DFT results

| Formula | Symmetry | System | Functional | Smallest direct quasiparticle gap from G0W0 on top of r2SCAN [eV] | Eg,dir − Eg (G0W0 on r2SCAN) [eV] |
|---|---|---|---|---|---|
| trigonal Zn2BeSe3 | #144 | start: r²SCAN | G₀W₀@r²SCAN | 3.58 | 0.00 |
| P3NO9 | Cc | - | G₀W₀@r²SCAN | 5.69 | 0.19 |